We ran PBEsol on RbCsCuBr4 [I-4m2, No. 119] and found that its density is 3.801 g/cm³, its mean distance to the nearest neighbour is 2.715 Å, its lattice constant a is 8.349 Å, its lattice constant c is 7.540 Å and its mean distance from the Cs site to its 4 nearest neighbours is 3.515 Å.